Calculations on a neutral Se-on-Ge antisite (site 6 of 6) in Ge6SSe4Te [P3m1] (48-atom cell) with N12 (remark: doubtful: the moment doesn't fit the electron count, so bands are partly filled on this k-mesh) yield a total spin moment m_s of the cell of 1.581 μ_B and a max. atomic spin moment m_s of 0.692 μ_B.

With r²SCAN+D3(BJ), we obtain for neutral Bi on the Te site (Bi_Te) (site 4 of 4) in BiTe2 [C2/m] (36-atom supercell) a mean outward relaxation of the nearest neighbours around the defect of -0.141 angstrom and a maximum host-atom displacement of 0.141 angstrom.

Calculations on VMoSn3Te10 [Cm] with BLYP (remark: doubtful: it includes the strain energy of another functional's geometry) yield an alloy formation enthalpy from the C2/m parent compounds V2Sn3Te10 and Mo2Sn3Te10 of -2.671 meV/atom.

Calculations on S substituting for N in Hf4InGaN2 [P-6m2] (1 in 8) with r²SCAN (remark: doubtful) yield an energy of substitution of 2.06 eV.

With HSE06, we obtain for a neutral Ba-site vacancy (V_Ba) (10-fold site) in Ba2As [Pnma] (24-atom simulation cell, As-rich chemical potentials) (remark: doubtful: it includes the strain energy of another functional's geometry) a formation enthalpy of -1.51 eV.

With r²SCAN, we obtain for substitutional Lu on the Y site (Lu_Y) (13-fold site) in Y4Rh3Au [P4/mmm] (1 out of 16) an energy of substitution of -0.11 eV.

Calculations on the (1 0 0) surface of YIrZn [Cmcm] (8.3 Å thick film) with HSEsol yield a theoretical E_gap of 0.00 eV.

With rMS-RPBEl, we obtain for the (0 0 1) surface of WP4 [C2/c] (10.9 Å thick film) (remark: doubtful: it includes the strain energy of another functional's geometry) a γ_surf of 0.94 J/m2.